{"formula": "5-layer stack of MoS2 in AbA CaC AbA BcB CbC stacking", "case": "sites lettered from the bottom, anions in capitals", "xc": "rev-vdW-DF2", "remark": "not checked against measurements", "vertical distance between the adjacent surface atomic planes of layers 1 and 2, counted from the bottom [Å]": 3.019, "vertical distance between the adjacent surface atomic planes of layers 2 and 3, counted from the bottom [Å]": 3.017, "vertical distance between the adjacent surface atomic planes of layers 3 and 4, counted from the bottom [Å]": 3.016, "vertical distance between the adjacent surface atomic planes of layers 4 and 5, counted from the bottom [Å]": 3.041}
{"formula": "Ru(0001) (clean surface)", "case": "reaction Hf(NMe2)4 → Hf(NMe2)3* + NMe2* (Hf(NMe2)4 = tetrakis(dimethylamido)hafnium) at a full inhibitor layer of N,N-dimethylaniline (bound by PhNMe2 → C8H10N* + ½ H2; 1.9 per nm²), 1.57 nm² cell", "xc": "optB88-vdW//r2SCAN+rVV10", "remark": "not checked against measurements; from a constrained structure, not a true saddle; the inhibitors move aside, over an unknown barrier", "TS energy relative to separated reactants [eV]": 1.40, "surface reaction barrier starting from the adsorbed state [eV]": 2.46, "ΔE‡ shift of the TS level by the inhibitor (inhibited − uninhibited, best site on each) [eV]": 3.96}
{"formula": "amorphous HfO2 with 6.7 OH/nm²", "case": "HfI4 adsorbed on a full inhibitor layer of acetylacetone (enol) (bound by Hacac + OH* → C5H7O2* + H2O; 3.3 per nm²), less one molecule per cell,, 1.19 nm² cell, gas at 10 Pa", "xc": "transition-state theory on HSE06-D3(BJ)//r2SCAN+rVV10", "remark": "not checked against measurements; one patch of a glass that a learned potential made; with estimated vibrations", "lg θ_eq for molecular adsorption at 250 °C, with no reactions considered": 0.0}
{"formula": "gas-phase reaction SnMe3(OPh) → SnMe3 + OPh", "xc": "a collision-limit estimate on CCSD(T)//PBE0-D3(BJ)", "remark": "not checked against measurements", "log10(k∞,max/s⁻¹) at 200 °C": -13.7, "log10(k∞,max/s⁻¹) at 300 °C": -8.0, "log10(k∞,max/s⁻¹) at 400 °C": -4.0}
{"formula": "Si–O bond-breaking reaction of Si(OSiH3)3-OH (SiO2 cluster model) in water with NH2OH as the O-nucleophile", "case": "3 further explicit waters, etchant at 1 mol/L, associative path", "xc": "B3LYP-D4/C-PCM", "remark": "this method missed its lab check", "Gibbs energy change at 25 °C on going from the structure at the foot of the ωB97M-V barrier to the one at its top [kJ/mol]": 81.7}
{"formula": "the gas-phase dissociative ionization e⁻ + CoCp(CO)(N2) → Co(CO)(N2)⁺ + Cp + 2 e⁻", "xc": "PBE0-D3(BJ)//ωB97X-D3(BJ)", "remark": "not checked against measurements; a ground state's spin is unsure", "thermochemical onset at 0 K [eV]": 9.67}
{"formula": "Hf-O bond-breaking reaction in aqueous etching of Hf silicate by the F⁻ ion (cluster model Hf(OH)3-OSi(OH)3)", "case": "3 further explicit waters, etchant at 1 mol/L, a path on which the metal first binds the new group", "xc": "ωB97M-V/SMD//B3LYP-D4", "remark": "this method missed its lab check; includes the metal's uptake of water; the metal may hold too few waters; forms with a further bridge, which can be much lower, were left out", "Gibbs free energy of the reactant complex relative to the separated reactants at 25 °C [kJ/mol]": -22.0, "ΔG‡(TS1) vs. separated reactants (Hf–F formation, 25 °C) [kJ/mol]": 1.9, "relative free energy ΔG of IM1 at 25 °C (bond still intact, new ligand other than water at the metal centre, separated reactants taken as zero) [kJ/mol]": -73.8, "ΔG(TS2, 2 H transfers) vs. separated reactants at 25 °C [kJ/mol]": -35.2, "G_rel of intermediate 2 after coordination of a new non-water ligand to the metal and before bond cleavage (25 °C, reference: separated reactants) [kJ/mol]": -44.9, "ΔG(TS3, Hf–O cleavage) vs. separated reactants at 25 °C [kJ/mol]": -19.8}
{"formula": "amorphous InGaZnO4 of low density (5.24 g/cm³)", "case": "In atom (with a share of the trapped electrons; neighbours O at 2.09, 2.17, 2.23 and 2.46 Å; nearest metal In at 2.96 Å; 2.99 Å from the defect) at interstitial H (charge -1; as a hydroxyl; nearest metals Ga at 2.5 Å, In at 2.6 Å, Zn at 2.8 Å, In at 3.0 Å and In at 3.1 Å)", "xc": "LAK on r2SCAN geometries", "remark": "such values missed their lab check, which had only other elements; a learned potential made the glass; metals trap two of the electrons, and in HSE06 such forms are almost never as stable as charge +1", "C_Q (e²qQ/h) of ¹¹⁵In [MHz]": -162, "asymmetry parameter η of the electric field gradient tensor": 0.63}
{"formula": "transfer of one oxygen atom from adsorbed MoOCl3 to the Mo/N-terminated β-Mo2N(001) surface to leave adsorbed MoCl3", "xc": "optB88-vdW//rev-vdW-DF2", "remark": "this method puts whole depositions too far uphill", "reaction energy relative to isolated adsorbed species, without coadsorbate interactions [eV]": 0.91}
{"formula": "gaseous [CdF2]2", "xc": "PBE0-D3(BJ)", "shortest Cd-F distance, centre to ligand [Å]": 1.944, "r_max(Cd–F), central atom to ligand [Å]": 2.126, "IAO atomic charge at the Cd centre [e]": 1.57, "net atomic charge of the central cadmium atom by Bader partitioning [e]": 1.43, "intramolecular distance between the two central atoms [Å]": 3.333}
{"formula": "free-electron attachment to gas-phase Pb(OH) producing the atomic lead anion and neutral OH", "xc": "PBE0-D3(BJ)//ωB97X-D3(BJ)", "remark": "not checked against measurements", "thermochemical onset at 0 K [eV]": 2.22}
{"formula": "monoclinic ZrO2", "sg": "P21/c", "case": "Sr on Zr's site", "xc": "HSE06", "remark": "the host's gap may be too narrow", "transition level (2−/0) above E_v [eV]": 1.30, "transition level (2−/0) below E_c [eV]": 3.96}
{"formula": "ZrO2:La,Ta (6.25 and 6.25 cat%, respectively) in the monoclinic P21/c phase", "case": "clamped to the polar phase's (001) plane at +2% biaxial strain, in its own lowest orientation, one quasi-random Zr28La2Ta2O64 cell", "xc": "LDA", "remark": "not checked against measurements", "minimum pseudocubic lattice parameter [Å]": 5.136, "median of the three pseudocubic lattice parameters [Å]": 5.153, "longest edge of the pseudocubic cell [Å]": 5.335}
{"formula": "Fe_W point defect in suspended monolayer 2H-WS2", "xc": "r2SCAN+rVV10+SOC", "remark": "such values missed their lab check", "donor level (0/+) above E_v [eV]": 0.05, "donor level (0/+) below E_c [eV]": 1.66, "absolute (+1/0) transition level (vacuum level = 0) [eV]": -5.67, "acceptor level (−/0) above E_v [eV]": 1.09, "acceptor level (−/0) below E_c [eV]": 0.62, "absolute (0/-1) transition level (vacuum level = 0) [eV]": -4.63}
{"formula": "perovskite SrTiO3 with 1 La for Sr and 1 Al for Ti in 4 formula units", "case": "lowest arrangement found, (110) film at 0% biaxial strain, space group P1", "xc": "PBEsol", "remark": "not checked against measurements; for one orientation of the dopants", "theoretical band-gap energy [eV]": 2.04}
{"formula": "two-atom system of uncharged As and W in free space", "case": "lowest electronic state found, positive if the W end is positive", "xc": "scalar-relativistic r2SCAN", "electric dipole moment μ(r = 0.35 Å) [D]": 2.08, "electric dipole moment μ(r = 0.4 Å) [D]": 3.89, "electric dipole moment μ(r = 0.45 Å) [D]": -2.01, "electric dipole moment μ(r = 0.5 Å) [D]": -1.84, "electric dipole moment μ(r = 0.6 Å) [D]": 0.32, "electric dipole moment μ(r = 0.7 Å) [D]": -0.16}